DFT results

With MACE-MPA-0 (machine-learned potential), we obtain for Cu$_{10}$AlPt in P-62m a shear modulus (Hill average) of 45.43 GPa, a Young's modulus (Hill average) of 122.7 GPa, an elastic constant C11 of 205.7 GPa, an elastic constant C12 of 126.8 GPa, an elastic constant C13 of 80.98 GPa and an elastic constant C33 of 244.5 GPa. Calculations on Lu3ScSb4 in Pm-3m (-1.5% uniaxial strain along [111]) with DFT-PBEsol yield a volume of 26.3 Å³ per atom. Calculations on Ti$_3$Ru$_2$Cu in P-3m1 (in the Ti$_3$Co$_2$Cu lattice) with LAK yield a density of states within about 0.2 eV of the Fermi level of 0.519 states/eV per atom. With r2SCAN+D3(BJ), we obtain for ordered Cd$_{0.2}$Hg$_{0.4}$Zn$_{0.4}$Te in R3m a hole mass (harmonic mean over directions) of 0.119 m_e. With mTASK, we obtain for SiBr$_3$At in Pmn2$_1$ a hole mass (harmonic mean over directions) of 2.149 m_e. Calculations on Fe$_2$CoNi$_4$ in Imm2 (in the Fe$_2$PtNi$_4$ lattice) with HISS yield a density of states within about 0.2 eV of the Fermi level of 0.274 states/eV per atom, a spin polarisation near the Fermi level of -34.73 % and a largest spin moment on one atom of 3.363 μB. Calculations on Cs$_2$Li$_4$MoO$_6$ in P-3m1 with DFT-r2SCAN yield an electron effective mass of 1.40 electron masses. Calculations on W2IrRh3Al2 in Cmcm with DFT-HSE06 yield a computed band gap of 0.00 eV.